crystal & symmetry & functional & mean free path of electrons at 300 K in r2SCAN [nm] \\
\hline
V2SiC & P63/mmc & phonons alone in r2SCAN, at 300 K & 8.4 \\